Simulation summary

Crystal  Symmetry  Functional  Remark  Formation energy per atom [eV per atom]
Hf5ZrCO2  Cm  DFT (r2SCAN)  -  -1.5
TiMo2NbSe8  No. 25  r2SCAN+rVV10  -  -0.9
PtAu  No. 194  DFT-LDA  doubtful: it includes the strain energy of another functional's geometry  0.1
Cd2Al3InO8  No. 166  DFT (r2SCAN)  -  -2.4